According to r2SCAN+rVV10, a cubic zirconium dodecaboride (111)/rhombohedral thallium antimony telluride (01$\bar{1}$2) junction, lattice match 2 (remark: this method failed a lab check: work of separation) has a work of separation of 1.41 J/m².
At the r2SCAN+rVV10 level, P4/nmm PbClF(001) on Cmc21 Ag5SbS4(010) shows a work of separation of 0.381 J/m², a shortest distance across of 3.02 Å and an interface dipole of 0.0930 eV.